Simulation summary

- Cu substituting for Si at the coincidence interface of tetragonal WSi2(110) with Ta-terminated WC-type TaN(0001), substituting on the most open Si site, one solute atom per 0.71 nm², matched at 4:9 surface cells, rotated by 0.2°, TaN strained by 3.1% and 2.3%: r2SCAN meta-GGA (remark: not checked against measurements; an idealized interface, with no sites tried inside the TaN) segregation energy from a substitutional site in bulk WSi2 (negative if bound) -0.34 eV
- amorphous oxide of Ga and Zn in the atomic ratio 5:1, O atom (neighbours Ga at 1.81 Å (which has 4 O), Zn at 1.90 Å (4 O), Zn at 1.97 Å (5 O); 2.46 Å from the defect) at an O vacancy with two H 3.8 and 4.0 Å away (charge +1; as unbonded H and H on metal; the missing O was bonded to 3 Ga; the metals nearest to the vacant site are Ga at 1.7 Å, Ga at 2.1 Å, Ga at 2.5 Å, Ga at 3.0 Å and Ga at 3.4 Å): HSE06 on r2SCAN geometries (remark: a learned potential made the glass; this form is never the stable one in HSE06) net s spin on the atom (in its PAW sphere) 0.003 electrons, net p spin on the atom (in its PAW sphere) 0.046 electrons
- theta-Al2O3, N replacing O, on the O site with 3 Al neighbours at a mean 1.79 Å, net spin 0 μB at charge +1 and 1 μB at charge 0: HSE06 + one-dimensional multiphonon theory (remark: a lower electronic state was found; such values missed their lab check badly, and real capture can be far faster) direct multiphonon capture cross-section at 300 K (hole capture at charge 0) 3e-16 cm², direct multiphonon capture cross-section at 150 K (hole capture at charge 0) 8.4e-17 cm², direct multiphonon capture cross-section at 450 K (hole capture at charge 0) 7.4e-16 cm², direct multiphonon capture coefficient at 300 K (hole capture at charge 0) 1.3e-09 cm³/s, activation energy of the capture cross-section near 300 K (hole capture at charge 0) 0.06 eV
- CH3OH(ads) → CH2OH(ads) + H(ads) on Mo(321) at a PhEt precoverage of 1.2 nm⁻², 1.67 nm² cell, PhEt: ethylbenzene: rev-vdW-DF2 (remark: not checked against measurements) reaction energy (each species adsorbed separately) -0.67 eV
- cassiterite (SnO2), Cr replacing Sn, charge +1, spin 1/2, about D2h symmetry, nucleus: Sn with 6 O at 2.05 to 2.14 Å, 3.72 Å from the atom with the most spin, mean of 4 alike: HSE06 hybrid DFT (remark: the ground state is unsure) net spin on the atom (in its Voronoi cell) 0.002 electrons, net s spin on the atom (in its PAW sphere) 0.001 electrons, net p spin on the atom (in its PAW sphere) 0.002 electrons, net d spin on the atom (in its PAW sphere) 0.001 electrons
- aqueous oxidation of the Ge-H bond of Ge(GeH3)3-H (a cluster model of germanium) by peracetic acid with HF, 3 further explicit waters, etchant at 1 mol/L, its parts already together, one-step oxidation: B3LYP-D4/C-PCM (remark: this method missed its lab check; B3LYP-D4 and ωB97M-V disagree, so the saddle may be misplaced; ωB97M-V's barriers for Ge and SiGe are far above those from measured etch rates) Gibbs energy rise at 25 °C (between the two points that set ωB97M-V's barrier) 80.4 kJ/mol
- amorphous oxide of In and Ga in the atomic ratio 1:5, O atom (bonded to 1 In and 2 Ga; 1.77 Å from the defect) at interstitial H (charge +1; as a hydroxyl; nearest metals Ga at 2.3 Å, Ga at 2.5 Å, Ga at 2.6 Å, Ga at 2.7 Å and Ga at 2.9 Å): r2SCAN meta-GGA (remark: such values missed their lab check; a learned potential made the glass) quadrupole coupling C_Q of ¹⁷O 4.05 MHz, field-gradient asymmetry η 0.80
- step CH3OH* → CH3O* + H* on DMBD-precovered Ru(10-15) (1.2 DMBD/nm²), 1.69 nm² cell, dmbd: 2,3-dimethylbutadiene: r2SCAN+rVV10//rev-vdW-DF2 (remark: the same calculation in rev-vdW-DF2 missed its lab check on clean surfaces' barriers; the clean surface's cell may differ in width) energy of the transition state less that on the clean surface, both relative to the gas 0.12 eV
- reaction Ti(N(CH3)2)2Cl2* → Ti(N(CH3)2)Cl2* + N(CH3)2* on Al-terminated Al3Ti(110) precovered with 5.0 C2H5 per nm², 1.4 nm² cell: harmonic transition-state theory on rev-vdW-DF2 (remark: this method missed its lab check on clean surfaces' barriers; the barrier may be too high, as the path starts above the reactants' lowest state; the saddle has no imaginary mode on a rigid slab; the program warned about an electronic state; the layer rearranges into a higher form than its reference, and a lower one may exist; may be too fast, as any rise to the separated fragments isn't counted) log10 of the forward rate constant in s⁻¹ (200 °C) -15.3, log10 of the forward rate constant in s⁻¹ (300 °C) -10.8, log10 of the forward rate constant in s⁻¹ (400 °C) -7.7, log10 of the reaction probability per collision from the gas (300 °C, if the layer doesn't block it) -24.7
- amorphous In-Ga oxide (In:Ga = 1:2), Ga atom (bonded to 5 O; 3.61 Å from the defect) at an O vacancy (charge 0; the missing O was bonded to 2 In and 1 Ga; nearest metals In at 1.8 Å, Ga at 1.8 Å, In at 2.5 Å, Ga at 3.6 Å and Ga at 3.6 Å): r2SCAN meta-GGA (remark: not checked against measurements; a learned potential made the glass; with the core hole its sign may differ) initial-state Ga 1s binding-energy shift (relative to its element's mean in the defect-free film) -0.59 eV, initial-state Ga 1s binding-energy shift (relative to the same atom without the defect) 0.00 eV
- H-loss step HN(CH3)2* → N(CH3)2* + H* on the ScSi(010) slab (Sc/Si-terminated, bulk cell edges c < a < b): rev-vdW-DF2 (remark: this method missed its lab check) activation barrier from the adsorbed reactant 0.92 eV, energy of the transition state relative to the gas-phase reactant -0.26 eV
- AlCo (Pm-3m, cubic), in compression along [100], other stresses relaxed: r2SCAN meta-GGA (remark: run without spin, though a magnetic state lies lower at the highest stress; past the first instability in r2SCAN) transverse strain (perpendicular to the load and to [010], at 8% compressive strain) 2.2 %, transverse strain (perpendicular to the load and to [010], at 10% compressive strain) 2.9 %, transverse strain (perpendicular to the load and to [010], at 12% compressive strain) 3.5 %, transverse strain (perpendicular to the load and to [010], at 14% compressive strain) 4.2 %, transverse strain (perpendicular to the load and to [010], at 16% compressive strain) 5.0 %, transverse strain (perpendicular to the load and to [010], at 18% compressive strain) 5.8 %
- reconstructed m-HfO2(001), clean until 8.5 O per nm² were replaced by S, recoil ejection of HfS4 from the surface, kick along the outward normal to the group HfS4 as a whole with ligands that it shared with its neighbours, which has 2 Hf-O and 7 S-Hf bonds to the surface and whose Hf lies 1.38 Å below the highest atom, 1.06 nm² cell at 0 K, one trajectory after a recoil of 17.59 eV, the departing fragment being the kicked atoms with any ligands that hung on them, less any that have broken away: r2SCAN molecular dynamics kinetic energy of the departing fragment along the normal (at 16.07 fs) 14.50 eV, kinetic energy of the departing fragment along the normal (at 35.16 fs) 9.59 eV, kinetic energy of the departing fragment along the normal (at 57.25 fs) 5.75 eV, kinetic energy of the departing fragment along the normal (at 86.79 fs) 4.46 eV, kinetic energy of the departing fragment along the normal (at 119.79 fs) 2.55 eV, kinetic energy of the departing fragment along the normal (at 140.79 fs) 2.11 eV
- amorphous oxide of Ga and Zn in the atomic ratio 2:1, Ga atom (neighbours O at 1.83, 1.83, 1.85 and 1.89 Å; nearest metal Ga at 2.85 Å; 3.35 Å from the defect) at interstitial H (charge +1; as a hydroxyl; nearest metals Zn at 2.4 Å, Ga at 2.5 Å, Ga at 2.8 Å, Ga at 2.8 Å and Ga at 2.9 Å): LAK ΔSCF on r2SCAN geometries (remark: not checked against measurements; a learned potential made the glass; includes a lasting rearrangement of the glass; without the cell's charged background, about 0.2 eV higher per unit of positive charge) core-level Ga 2p binding-energy shift (relative to its element's mean in the defect-free film) 0.30 eV
- InP, Se replacing P, in its lowest form at each charge: r2SCAN meta-GGA relaxation volume (charge +1, Fermi level at the valence band top) 8.8 Å³, relaxation volume (charge +1, Fermi level at the conduction band bottom) 22.5 Å³, slope of the formation energy with tensile biaxial strain in the (001) plane (charge +1, Fermi level at the valence band top) -34 meV/%, slope of the formation energy with tensile strain under uniaxial stress along [110] (charge +1, Fermi level at the valence band top) -17 meV/%
- β-Ga2O3 (C2/m), Rh on Ga's site, charge +2, spin 1, on the Ga site with 6 O at a mean 2.00 Å, about Cs symmetry, nucleus: O with 3 Ga at 1.93 to 2.18 Å and 1 Rh at 1.94 Å, 1.94 Å from the atom with the most spin: HSE06 hybrid DFT principal ¹⁷O hyperfine value (smallest in size) -5.02 MHz, principal ¹⁷O hyperfine value (middle in size) 5.44 MHz, principal ¹⁷O hyperfine value (largest in size) -7.10 MHz, core-polarization part of the isotropic ¹⁷O hyperfine coupling 3.88 MHz
- the aqueous equilibrium [V(H2O)6]³⁺ + NH2OH ⇌ [V(NH2OH)(H2O)5]³⁺ + H2O, ligand, in any protonation state: hydroxylamine: ωB97M-V/SMD//B3LYP-D4 with 12 explicit outer waters (remark: this method missed its lab check; the method's mean absolute error on like measurements is 2.5 log units) log10 of the binding constant at 25 °C 3.7, standard Gibbs energy of reaction at 25 °C -21.2 kJ/mol
- cuprite Cu2O, H-Zn pair (H_i–Zn_Cu), charge 0: r2SCAN meta-GGA (remark: such values missed their lab check, which had only other elements) initial-state Cu 2p binding-energy shift from the perfect crystal (mean over 3 atoms 2.3 Å from the defect's centre) -0.36 eV, initial-state Cu 2p binding-energy shift from the perfect crystal (mean over 2 atoms 3.2 Å from the defect's centre, the lower in value of 2 sorts there) 0.04 eV, initial-state Cu 2p binding-energy shift from the perfect crystal (mean over 2 atoms 3.2 Å from the defect's centre, the higher in value of 2 sorts there) 0.16 eV, initial-state Cu 2p binding-energy shift from the perfect crystal (one atom 3.4 Å from the defect's centre) 0.03 eV
- bare Ge(100), with buckled dimers (p(2×2)), Cl atom (in Cl5Si2; bonded to Si; Cl-Si 2.07 Å; one of 4 alike) of reacted Si2Cl6 (split into Cl5Si2 (on Ge) and Cl (on Ge)), coverage 0.78 per nm²: HSE06 ΔSCF on r2SCAN+rVV10 geometries (remark: its lab check passed, but had no case like this; other products may be lower) core-level Cl 2p3/2 binding energy (from the vacuum level of the adsorbate-free surface, calibrated to one measured line) 204.47 eV
- WCl5 adsorbed on the bare (110) facet of Ta, coverage 0.81 per nm², reacted: split into WCl (on Ta) and 4 × Cl (on Ta), 4 W-Cl bonds opened: r2SCAN+rVV10 (remark: this method missed its lab check; other products may be lower) reactive adsorption energy from the gas (negative if exothermic) -10.18 eV
- amorphous oxide of In and Zn in the atomic ratio 1:2, Zn atom (neighbours O at 1.98, 1.99, 1.99 and 2.08 Å; H at 1.83 Å; nearest metal Zn at 2.91 Å; 1.83 Å from the defect) at interstitial H (charge -1; as H on metal; nearest metals Zn at 1.8 Å, In at 1.9 Å, In at 2.3 Å, Zn at 2.8 Å and Zn at 3.2 Å): r2SCAN meta-GGA (remark: such values missed their lab check; a learned potential made the glass; usually not the lowest form at this charge; includes a lasting rearrangement of the glass) quadrupole coupling C_Q of ⁶⁷Zn -13.1 MHz, field-gradient asymmetry η 0.67
- ordered Hf0.5Zr0.5O2 (Pc, monoclinic), H-vacancy pair (H_i–V_O), on the O site with 1 Hf + 2 Zr neighbours at a mean 2.11 Å, net spin 0 μB at charge +1 and 1 μB at charge 0: HISS (remark: one charge is never the lowest (negative U); such values missed their lab check) relaxation energy (charge +1, from the geometry of charge 0) 1.05 eV, Huang Rhys factor (charge +1, from the geometry of charge 0) 23, effective phonon energy (charge +1, along the +1/0 configuration coordinate) 39 meV, relaxation energy (charge 0, from the geometry of charge +1) 0.89 eV, Huang Rhys factor (charge 0, from the geometry of charge +1) 21, effective phonon energy (charge 0, along the +1/0 configuration coordinate) 35 meV
- gaseous GeF4(OH2), name: aquatetrafluorogermanium: binary-encounter-Bethe (BEB) theory on G0W0 levels//ωB97X-D3(BJ) (remark: not checked against measurements) total electron-impact ionization cross section at 200 eV 8.65 Å², total electron-impact ionization cross section at 500 eV 5.68 Å², total electron-impact ionization cross section at 1000 eV 3.60 Å²
- a-HfO2 on a-Al2O3, O atom (bonded to 3 Hf at 2.04 to 2.26 Å; 4.1 Å from the defect's centre; 4.2 Å into the amorphous HfO2 from the interface) at an O vacancy (charge +2; 0.5 Å into the amorphous HfO2 from the interface) in a stack: PBEsol ΔSCF on HSE06 geometries (remark: atoms' shifts narrowly missed their lab check; one small model of the interface; includes a wider rearrangement of the stack; atoms move off their sites) core-level O 1s binding-energy shift (relative to the same atom without the defect) 1.08 eV, initial-state part of the O 1s shift (relative to the same atom without the defect) 1.09 eV, final-state (screening) part of the O 1s shift (relative to the same atom without the defect) -0.01 eV
- amorphous InGaZnO4 with 6.9 OH/nm², band of the bend of OH bonded to Ga and In (the higher in wavenumber of 2 such; one mode per cell) at the reacting site before the step O-H* + O-SiH2(NHtBu)* → (O)2SiH2* + tBuNH2 (earlier: SiH2(NHtBu)2 binds at O-H and loses NHtBu as tBuNH2), 1.2 nm² cell: rev-vdW-DF2 (remark: such values missed their lab check in r2SCAN+rVV10; one small patch, and a learned potential made the glass) harmonic wavenumber 1153 cm-1
- near-interface O vacancy complexed with 2 H atoms at Si4O5N2/Si(001), 4.7 Å into the amorphous Si4O5N2 from interface 1: r2SCAN meta-GGA (remark: one site in one model; the defect moves or rebonds away from this site; its rebonding leaves an atom further out short of a bond; the passivant doesn't stay bonded at the defect; not checked against measurements) binding energy (positive if bound) relative to 2 free H atoms (charge +2 before and after) 3.65 eV, binding energy (positive if bound) relative to 2 free H atoms (charge +1 before and after) 3.12 eV
- otherwise H-terminated Si(001)-2×1, band of the Si-Si stretch of SiH2 bonded to two Si (mixed with the Si-Si stretch of SiH3 bonded to Si; one mode per cell) at the reacting site after the step Si2H6(g) → Si2H5* + H* (at the two atoms of one dimer (bare Si and bare Si)), 2.4 nm² cell: DFT (PBEsol) (remark: the product may have lower forms) mean length of the stretching bonds 2.352 Å
- amorphous In-Zn oxide (In:Zn = 5:1), O atom (bonded to 4 In; 3.42 Å from the defect) at an O vacancy holding two H (charge +2; as one H on metal and a hydroxyl; the missing O was bonded to 2 In and 1 Zn; nearest metals Zn at 1.8 Å, In at 2.2 Å, In at 2.5 Å, In at 3.4 Å and In at 3.4 Å): HSE06 on r2SCAN geometries (remark: such values missed their lab check; a learned potential made the glass; the sign means little, as η is near 1) quadrupole coupling C_Q of ¹⁷O 1.67 MHz
- WN (Pm-3m), Br migration by the interstitial mechanism, at rest Br takes a site of N and pushes that atom out: RPBE on rescaled r2SCAN geometries (remark: not checked against measurements; the lowest interstitial has a host atom off its site, which may take a high barrier to reach; in the undisturbed crystal it would dissolve less, bind to vacancies much more strongly and perhaps move faster; the small cell strains the interstitial, raising its energy; a lower path may have been missed) migration barrier for diffusion in three dimensions (without zero-point energy) 4.63 eV, migration barrier for diffusion in three dimensions (with zero-point energy from r2SCAN) 4.62 eV
- amorphous In-Ga oxide (In:Ga = 2:1), Ga atom (with a share of the trapped electrons; neighbours O at 1.85, 1.85 and 1.88 Å; nearest metal In at 2.64 Å; 2.77 Å from the defect) at interstitial H (charge -1; as a hydroxyl; nearest metals In at 2.5 Å, In at 2.7 Å, In at 2.7 Å, In at 2.7 Å and In at 2.8 Å): r2SCAN meta-GGA (remark: not checked against measurements; a learned potential made the glass; metals trap two of the electrons, and in HSE06 such forms are almost never as stable as charge +1; includes a lasting rearrangement of the glass; without the cell's charged background, about 0.2 eV higher per unit of positive charge; with the core hole its sign may differ) initial-state Ga 1s binding-energy shift (relative to its element's mean in the defect-free film) 0.28 eV, initial-state Ga 1s binding-energy shift (relative to the same atom without the defect) 0.47 eV
- a-Al2O3 on a-In3GaZn2O8, Zn atom (bonded to 4 O at 1.90 to 2.02 Å; 3.4 Å from the defect's centre; 1.9 Å into the amorphous In3GaZn2O8 from the interface) at an O vacancy with added 2 H (charge +4; 2.3 Å into the amorphous In3GaZn2O8 from the interface) in a stack: r2SCAN ΔSCF on HSE06 geometries (remark: atoms' shifts narrowly missed their lab check; one small model of the interface; includes a wider rearrangement of the stack; an unsure alignment; the passivant doesn't stay bonded at the defect; the defect has rebonded away from its first site) core-level Zn 2p binding-energy shift (relative to the same atom without the defect) 0.13 eV
- α-cristobalite SiO2(101) with single silanols (one OH per surface Si) at 4.9 per nm², reaction O-V(NMe2)3* → O-V(NMe2)(NMeCH2)* + HNMe2 (hydrogen transfer between ligands; following O-H* + V(NMe2)4 → O-V(NMe2)3* + HNMe2; the grafted V is bonded to one O of the surface), 1.63 nm² cell: RPBE//r2SCAN+rVV10 (remark: not checked against measurements; the reference surface isn't in its lowest form) activation barrier (from the start of the path) 1.77 eV, reverse barrier (from the adsorbed products) 0.76 eV, overall barrier (largest rise from any state to a later one, desorption included) 1.77 eV